Crystal; Space group; System; Functional; Remark; Result
In10NiLa2; I4/mmm, no. 139; neutral La vacancy, supercell of 26 atoms; r2SCAN; doubtful; density of states within about 0.4 eV of the Fermi energy 0.305 states/eV per atom
Nb8Ge(100); Fmmm, no. 69; t_film = 9.2 Å; HISS; -; density of states within about 0.2 eV of the Fermi energy 0.826 states/eV per atom
ordered MgZr0.5Ti0.5N2; P2/m, no. 10; neutral N vacancy (next to 3 Mg, 1 Ti and 2 Zr), supercell of 48 atoms; r²SCAN+D3(BJ); -; "theoretical widest DOS gap near the Fermi level EF 0.828 eV; theoretical occupied-unoccupied gap 0.000 eV"
Cr3Si-type trimolybdenum silicide; -; Cu-on-Mo substitution, 1-in-24 replacement; r2SCAN; -; substitution energy 1.91 eV
ordered Rb0.5K0.5Na0.5Li0.5Te; Pmm2, no. 25; -; PBEsol; doubtful; direction-averaged hole mass mh (harmonic mean) 0.910 m₀
ordered In0.5Al0.5BN2; Pmm2, no. 25; neutral N vacancy (next to 1 Al, 2 B and 1 In), supercell of 32 atoms; r2SCAN; -; "mean outward displacement of first-shell atoms from the defect site 0.135 Å; maximum atomic displacement in the host lattice 0.702 Å"
Sn2TlAgCl6; P1, no. 1; neutral Ag on the Sn site (6-fold site), supercell of 30 atoms; PBEsol; -; "mean outward displacement of first-shell atoms from the defect site -0.186 Å; maximum atomic displacement in the host lattice 1.211 Å"
CdAgNaSe2(11-20); P3m1, no. 156; t_film = 6.5 Å; vdW-DF-cx; -; EA 3.60 eV
CoNbTe2; P3m1, no. 156; neutral Te vacancy (4-fold site), relative to the pure elements, supercell of 36 atoms; r²SCAN+rVV10; -; formation energy 2.64 eV
TiSnO4; I41md; -; r2SCAN; -; "direction-averaged hole mass mh (harmonic mean) 1.727 m₀; SnO2–TiO2 mixing energy (P42/mnm endmembers as reference) 41.22 meV per atom"
InNbTi2; P4/mmm, no. 123; neutral In on the Nb site, supercell of 32 atoms; HSE06; -; density of states within about 0.4 eV of the Fermi energy 0.680 states/eV per atom
HfK2H2F4; Amm2, no. 38; -; r2SCAN; -; atomic volume 12.9 Å^3/atom
BiCdBaF(100); P4/nmm, no. 129; t_film = 9.3 Å; HISS+SOC; -; EA 2.23 eV
La3PSe2; P-3m1, no. 164; neutral Se vacancy, relative to the pure elements, supercell of 24 atoms; r2SCAN; -; formation energy 5.04 eV
TiSnO3; Pm, no. 6; Bi-on-Sn substitution, 1-in-6 replacement; MACE-MPA-0 (machine-learned potential); doubtful: it relaxed to a cell whose proportions differ from the given one's by over 8%; substitution energy 0.46 eV
ordered HfSb0.25As0.5P0.25; P-6m2, no. 187; Pb-on-Sb substitution, 1-in-4 replacement; r²SCAN+SOC; doubtful: it includes the strain energy of another functional's geometry; substitution energy 1.16 eV